transition-state theory on r2SCAN+rVV10 gives the reaction Si-O + NH3 → Si-NH2 + H-O of one molecule with one Si-O bond in amorphous SiO2 of ordinary density, built by bond switching (at one 1.61 Å bond picked as typical, with the attacked Si bonded to 4 O, and the leaving O to 2 Si at an angle of 146° to the bond) (remark: not checked against measurements; the glass is a bond-switching model; other bonds change too; no tunnelling or back reaction) a common logarithm of the rate per bond in s⁻¹ at sorption equilibrium with 1 bar of gas at 400 °C of -9.0 and a common logarithm of the rate per bond in s⁻¹ at sorption equilibrium with 1 bar of gas at 900 °C of -3.0. r2SCAN+rVV10 gives zb-AlN:Mg,Ta with Mg on 4.17% and Ta on 2.08% of cation sites (no applied stress, one SQS realization with cell contents Al45Mg2TaN48) an average Bader charge of Al of 2.49 e, an average Bader charge of Ta of 2.50 e, an average Bader charge of Mg of 1.69 e and an average Bader charge of N of -2.46 e. HSE06 (partly with r2SCAN force constants) + T-matrix and Boltzmann transport gives Cr on Ge's site in zinc-blende GeSi (space group F-43m) (ordered model, neutral, 2 unpaired electrons, 1e20 defects/cm³) (remark: the same calculation in r2SCAN missed its lab check; leaves out scattering by the defect's spin or reorientation; from a small supercell, whose images affect the defect strongly; the real, disordered material conducts heat much less well) a defect contribution to the mean phonon scattering rate at 0.5 THz of 0.033 ns⁻¹, a defect contribution to the mean phonon scattering rate at 1 THz of 0.58 ns⁻¹, a defect contribution to the mean phonon scattering rate at 1.5 THz of 3.6 ns⁻¹, a defect contribution to the mean phonon scattering rate at 2 THz of 20 ns⁻¹, a defect contribution to the mean phonon scattering rate at 3 THz of 96 ns⁻¹ and a defect contribution to the mean phonon scattering rate at 4 THz of 62 ns⁻¹. r2SCAN+rVV10 predicts that polar o-HfO2 with 6.25% of the cations replaced by Al and 1.56% of the O sites left vacant as compensation (lattice-matched to the polar phase's (001) plane under -3% biaxial strain, own minimum-energy orientation, cation disorder from a single Hf30Al2O63 SQS) has an average Bader charge of Al of 2.60 e, an average Bader charge of Hf of 2.72 e and an average Bader charge of O of -1.38 e. r2SCAN+rVV10 gives the reaction Si-Si + H2O → Si-OH + H-Si of one molecule with one Si-Si bond in a-SiOₓ (x = 1.5, Si44O66 model) (at one 2.42 Å bond picked for a low transition state and for a low product, with the attacked Si bonded to 2 O and 2 Si, and the leaving Si to 2 O and 2 Si at angles of 102°, 111° and 117° to the bond, with the molecule beside it, before it reacts) (remark: the glass is a bond-switching model) a net charge on the attacked Si by Bader partitioning of 1.62 e, a net atomic charge of the leaving Si from Bader analysis of 1.76 e, a q_Bader(O of the molecule) of -1.25 e and a Bader charge of the transferred hydrogen of 0.65 e. r2SCAN+rVV10 gives Zr on W's site beside O on Se's site in free-standing monolayer 2H-WSe2 (remark: not checked against measurements) a formation energy when neutral (from hcp Zr, O2 gas, bcc W and solid Se) of -3.43 eV. optB88-vdW//r2SCAN+rVV10 predicts that CF3COOH adsorbed on amorphous Al2O3 film surface with an areal OH density of 7.2/nm² (lateral cell area: 1.11 nm²) (remark: not checked against measurements; one patch of a glass that a learned potential made; the slab has a lower form) has an E_ads of the molecule (negative = bound) of -1.39 eV. RPBE//r2SCAN+rVV10 predicts that the etch step CHF3(g) → CHF2 (on 1 O and 1 Zr) + F (on 2 Zr) (CHF3 breaking its C-F bond) on bare monoclinic ZrO2(-111) (1.33 nm² cell) (remark: not checked against measurements) has a reactant adsorption energy before reaction (negative means binding) of 0.11 eV and a reaction energy from the separated reactants to the product of -1.24 eV. PBEsol ΔSCF on r2SCAN+rVV10 geometries gives a C atom (bonded to H, 2 C and Ru; one of 5 alike) of intact adsorbed RuCp2 on clean W(110) (coverage 0.88 × 10¹⁴ cm⁻²) (remark: its lab check passed, but had no case like this; partly dissociated, with a bond stretched by over 18%) a C 1s BE (vs. EF, one-point calibration to experiment) of 284.61 eV. RPBE//rev-vdW-DF2 gives SiHCH3 bound to the Si-terminated (210) face of TiSi (unit cell with b < c < a) (remark: the same calculation in rev-vdW-DF2 missed its lab check) an energy of formation from CH4(g), SiH4(g) and H2(g) of 0.16 eV. RPBE//r2SCAN+rVV10 gives the reaction Hf* + 4 F* + 2 SiI4(g) → Hf vacancy + HfF2I2(g) + 2 SiFI3(g) at a top Hf atom (originally bonded to 5 F and 1 O) on amorphous HfO2 with 6.7 F per nm² (1.19 nm² cell) (remark: r2SCAN+rVV10 missed its lab check on which materials etch; one patch of a glass that a learned potential made; the surface is metastable, as it has a lower form) an overall reaction energy, normalised to the number of atoms removed of 1.27 eV. scalar-relativistic r2SCAN gives a single gas-phase pair of neutral Cr and Zr atoms (lowest unrestricted SCF solution located) an expectation value of S² at a separation of 2 Å of 2.81.